hybrid DFT (HSE06) gives orthorhombic Ca$_2$OSe (Pmmn) a theoretical lowest direct bandgap of 3.20 eV and a theoretical E$_{gap}$ with SO coupling of 3.15 eV.
hybrid DFT (HSE06) gives orthorhombic Li$_2$ZnGeSe$_2$S$_2$ (Pmn2$_1$) a theoretical lowest direct bandgap of 3.07 eV and a theoretical E$_{gap}$ with SO coupling of 2.98 eV.
hybrid DFT (HSE06) predicts that tetragonal LaZnSbO (P4/nmm) has a theoretical lowest direct bandgap of 0.57 eV.
hybrid DFT (HSE06) gives trigonal Li$_2$LaAlO$_4$ (P3$_1$21) a theoretical lowest direct bandgap of 5.51 eV and a ρ of 4.43 g/cm³.
hybrid DFT (HSE06) gives monoclinic Li$_8$Zr$_7$N$_{12}$ (C2/m) a theoretical lowest direct bandgap of 2.43 eV and a theoretical E$_{gap}$ with SO coupling of 2.03 eV.
hybrid DFT (HSE06) gives orthorhombic DyScS$_3$ (Pnma) (remark: 4f levels left out) a theoretical lowest direct bandgap of 2.93 eV.
hybrid DFT (HSE06) predicts that orthorhombic NaLi$_{10}$Ca$_4$NbSi$_4$S$_{20}$ (I222) has a theoretical lowest direct bandgap of 2.63 eV and a theoretical E$_{gap}$ with SO coupling of 2.47 eV.
hybrid DFT (HSE06) gives Ac6PdI10 (P-1) a theoretical lowest direct bandgap of 0.42 eV.
hybrid DFT (HSE06) gives Cu4Si5O12 (P-421c) (no spin) a theoretical lowest direct bandgap of 3.66 eV and a ρ of 2.81 g/cm³.
hybrid DFT (HSE06) predicts that tetragonal Rb$_6$Mg$_2$O$_5$ (P4$_2$/mnm) has a theoretical lowest direct bandgap of 2.83 eV, a theoretical E$_{gap}$ with SO coupling of 2.83 eV, a ρ of 3.53 g/cm³ and an energy relative to competing phases of 36 meV/atom.
hybrid DFT (HSE06) predicts that trigonal CaTe$_2$O$_7$ (P3$_1$21) has a theoretical lowest direct bandgap of 1.92 eV.
hybrid DFT (HSE06) predicts that monoclinic Lu$_6$Y$_4$Te$_{15}$ (C2/m) has a theoretical lowest direct bandgap of 1.77 eV and a theoretical E$_{gap}$ with SO coupling of 0.83 eV.
hybrid DFT (HSE06) gives monoclinic IrAsSe (P2$_1$) a theoretical lowest direct bandgap of 1.79 eV and a theoretical E$_{gap}$ with SO coupling of 1.66 eV.
hybrid DFT (HSE06) predicts that triclinic Cs$_{16}$W$_7$O$_{29}$ (P1) has a theoretical lowest direct bandgap of 3.46 eV.
hybrid DFT (HSE06) predicts that Al2Te2Se (Imm2) has a theoretical lowest direct bandgap of 2.71 eV and a theoretical E$_{gap}$ with SO coupling of 2.59 eV.
hybrid DFT (HSE06) gives AgNpO4 (Cmmm) a theoretical lowest direct bandgap of 1.53 eV.
hybrid DFT (HSE06) predicts that GeSi4 (P41212) has a theoretical lowest direct bandgap of 2.33 eV and a theoretical E$_{gap}$ with SO coupling of 1.84 eV. In the lab, Si0.8Ge0.2 (alloy, amorphous) shows an optical gap of 1.62 eV (film, hydrogenated (a-Si1-xGex:H), glow discharge).
hybrid DFT (HSE06) predicts that MgTiO2 (R-3m) has a theoretical lowest direct bandgap of 1.70 eV, a ρ of 4.44 g/cm³ and an energy relative to competing phases of 131 meV/atom.
hybrid DFT (HSE06) predicts that orthorhombic MgZnAs$_2$ (Pca2$_1$) has a theoretical lowest direct bandgap of 1.04 eV and a theoretical E$_{gap}$ with SO coupling of 1.03 eV.
hybrid DFT (HSE06) predicts that orthorhombic Gd$_7$HfV$_7$SiO$_{32}$ (Fmm2) has a theoretical lowest direct bandgap of 3.10 eV, a ρ of 5.51 g/cm³ and an energy relative to competing phases of 151 meV/atom.
hybrid DFT (HSE06) gives CsPbF3 (R-3) a theoretical lowest direct bandgap of 5.52 eV, a theoretical E$_{gap}$ with SO coupling of 5.33 eV, a ρ of 5.26 g/cm³ and an energy relative to competing phases of 7 meV/atom. In experiments on CsPbF3 (Pm-3m), the density is 6 g/cm³.
hybrid DFT (HSE06) predicts that triclinic LiCaMgAl$_2$SbTe$_4$ (P1) has a theoretical lowest direct bandgap of 2.94 eV and a theoretical E$_{gap}$ with SO coupling of 2.68 eV.
hybrid DFT (HSE06) gives TmCuO2 (P63/mmc) (remark: 4f levels left out) a theoretical lowest direct bandgap of 4.10 eV.
hybrid DFT (HSE06) predicts that tetragonal Na$_6$HgTe$_3$ (I4/mmm) has a theoretical lowest direct bandgap of 1.73 eV.